crystal	case	theory	remark	energy required to break the bond at T = 0 K [eV]
gas-phase CF3CHFCHF2 fragmentation yielding CF3CHF and CHF2	parent molecule: 1,1,1,2,3,3-hexafluoropropane	B2GP-PLYP-D3(BJ)//ωB97X-D3(BJ)	not checked against measurements	3.78
gas-phase dissociation Zr(OEt)4 → Zr(OEt)3 + OEt	-	ωB97M-V//ωB97X-D3(BJ)	not checked against measurements; a structure keeps a stray imaginary mode	4.80
dissociation of SbOF into SbF and O in the gas phase	-	r2SCAN-D4//ωB97X-D3(BJ)	not checked against measurements	4.74
gas-phase dissociation GeCpCl3 → GeCl3 + Cp	-	ωB97M-V//ωB97X-D3(BJ)	not checked against measurements	2.54
gas-phase dissociation Ti(OEt) → Ti + OEt	-	PBE0-D3(BJ)//ωB97X-D3(BJ)	not checked against measurements; a ground state's spin is unsure; a structure keeps a stray imaginary mode	4.10
gas-phase Co(CO)(NO)(N2) fragmentation yielding Co(CO)(N2) and NO	-	B2GP-PLYP-D3(BJ)//ωB97X-D3(BJ)	not checked against measurements; the double hybrid and the other functionals disagree; spin-contaminated	0.61
gas-phase ScBr2(NH2) fragmentation yielding ScBr2 and NH2	-	ωB97M-V//ωB97X-D3(BJ)	not checked against measurements; unsure, as CCSD(T) disagrees	4.26
the gas-phase dissociation SiF3(NiPr2) → SiF2(NiPr2) + F	-	PBE0-D3(BJ)//ωB97X-D3(BJ)	not checked against measurements	6.73
gas-phase dissociation CuH(vtms) → CuH + SiMe3(vinyl)	vtms: vinyltrimethylsilane	ωB97M-V//ωB97X-D3(BJ)	not checked against measurements	1.18
the gas-phase dissociation SiHEt2 → SiEt2 + H	-	ωB97M-V//ωB97X-D3(BJ)	not checked against measurements	2.67
gas-phase dissociation Si(OH)(OEt) → Si(OEt) + OH	-	CCSD(T)//ωB97X-D3(BJ)	not checked against measurements	5.33
dissociation of RuF6 into RuF5 and F in the gas phase	-	ωB97M-V//ωB97X-D3(BJ)	not checked against measurements	1.54
gas-phase dissociation SnH2(NHMe2) → SnH2 + HNMe2	-	ωB97M-V//ωB97X-D3(BJ)	not checked against measurements	1.03
the gas-phase dissociation Ru(allyl)Cl(CO)2 → Ru(allyl)(CO)2 + Cl	-	r2SCAN-D4//ωB97X-D3(BJ)	not checked against measurements	3.20
gas-phase dissociation nBu → CH3CH2CH2CH + H	parent molecule: butyl radical	ωB97M-V//ωB97X-D3(BJ)	not checked against measurements; a ground state's spin is unsure	4.59
gas-phase dissociation TeH(NEtMe) → Te(NEtMe) + H	-	r2SCAN-D4//ωB97X-D3(BJ)	not checked against measurements	2.41